Computed values

crystal	symmetry	system	functional	remark	result	experiment
barium titanium oxide (Ba$_2$TiO$_4$)	#14	-	MACE-MPA-0 (machine-learned potential)	-	E$_{form}$ -3.2 eV atom⁻¹	formation enthalpy -2243 kJ/mol (298 K)
In$_4$CdAs$_4$Se	#160	Ge$_{As}$ (site 1 of 4), sublattice concentration 1/16	HSE06 hybrid DFT	doubtful	total magnetic moment per cell 0.000 Bohr magnetons; largest atomic spin magnetic moment 0.000 Bohr magnetons	-